Calculated properties

CrVO4-type iron(III) vanadate, (011) facet, 3 O termination above O, from the bulk band edges by HSE06 hybrid DFT => electron affinity 5.70 eV
BaP3 (space group C2/m), arsenic atom occupying a phosphorus lattice site (As(P)), 8j position, fractional coordinates 0.08, 0.27, 0.71, at the defect's most favourable allowed chemical potentials by r²SCAN+rVV10 with HSE06 band edges => formation energy with Fermi level in mid gap 0.09 eV